DFT results

Q: What does r2SCAN+rVV10 give for orthorhombic MgAl₂Te₄(011) surface (space group Amm2, no. 38) (remark: may be polar)?
A: The specific surface energy is 0.42 J/m2.

Task: estimate the r2SCAN+rVV10 result for the (001) surface of Ga2OCl4 (space group P-1).
Answer: specific surface energy 0.19 J/m2

Task: estimate the r²SCAN result for hexagonal BaCaHg₄(11-22) surface (space group P6/mmm, no. 191).
Answer: specific surface energy 0.59 J/m2

Q: What does r²SCAN give for orthorhombic CrRuB₄(013) surface (space group Pmma, no. 51) (ISPIN = 1)?
A: The specific surface energy is 3.21 J/m2.

Q: What does r²SCAN give for cubic Pb₃WN₄(310) surface (space group I-43m, no. 217) (remark: perhaps lowered by a distortion)?
A: The specific surface energy is 0.40 J/m2.

Q: What does r²SCAN give for orthorhombic ThTc₂SiC(001) surface (space group Cmcm, no. 63)?
A: The specific surface energy is 2.17 J/m2.

Q: What does r²SCAN give for the (0001) surface of AgZn3 (space group R-3m)?
A: The specific surface energy is 0.80 J/m2.

Q: What does r²SCAN give for the (001) surface of Fe4Ni3Cu (space group I4/mmm)?
A: The specific surface energy is 2.48 J/m2.

Task: estimate the r²SCAN result for hexagonal Zn₂In(10-12) surface (space group P6₃/mmc, no. 194) (remark: perhaps lowered by a distortion).
Answer: specific surface energy 0.41 J/m2

Task: estimate the r²SCAN result for tetragonal Sc₄GaS₃(001) surface (space group I4/mmm, no. 139).
Answer: specific surface energy 0.79 J/m2

Q: What does r²SCAN give for monoclinic FeCoSi₂(10-1) surface (space group P2₁, no. 4)?
A: The specific surface energy is 2.19 J/m2.

Task: estimate the r²SCAN result for tetragonal LaY₂Si₆N₁₁(101) surface (space group P4bm, no. 100).
Answer: specific surface energy 2.12 J/m2

Q: What does r2SCAN+U give for rhombohedral PbBiFeHfO₆(01-12) surface (space group R3, no. 146)?
A: The specific surface energy is 0.86 J/m2.

Task: estimate the DFT-LDA result for monoclinic MnB₄(10-1) surface (space group P2₁/c, no. 14) (ISPIN = 1).
Answer: specific surface energy 2.33 J/m2

Task: estimate the r²SCAN result for the (101) surface of Rb2CdZn2GeTe6 (space group P212121).
Answer: specific surface energy 0.18 J/m2

Task: estimate the r²SCAN result for monoclinic Ga₂Se₃(20-1) surface (space group C2/m, no. 12).
Answer: specific surface energy 0.11 J/m2

Q: What does r2SCAN+rVV10 give for the (01-11) surface of K3NaMo2O8 (space group P-3m1)?
A: The specific surface energy is 0.41 J/m2.

Q: What does r²SCAN give for tetragonal CoAg₃(001) surface (space group P4/nmm, no. 129)?
A: The specific surface energy is 1.01 J/m2.

Task: estimate the r2SCAN+rVV10 result for the (001) surface of YInTe4 (space group I4/mcm) (remark: may be polar).
Answer: specific surface energy 0.39 J/m2

Task: estimate the GGA-PBEsol result for the (010) surface of ScHf2TiN4 (space group Cmmm).
Answer: specific surface energy 1.61 J/m2

Q: What does r²SCAN give for orthorhombic CoO₂(110) surface (space group Pbcn, no. 60)?
A: The specific surface energy is 1.20 J/m2.

Q: What does GGA-PBEsol give for orthorhombic La₅Pd₄S(010) surface (space group Immm, no. 71)?
A: The specific surface energy is 0.67 J/m2.

Q: What does r²SCAN give for trigonal Na₂BaS₂(0001) surface (space group P-3m1, no. 164)?
A: The specific surface energy is 0.29 J/m2.

Q: What does r2SCAN+rVV10 give for monoclinic Cd₅P₂I₄(010) surface (space group Cm, no. 8)?
A: The specific surface energy is 0.35 J/m2.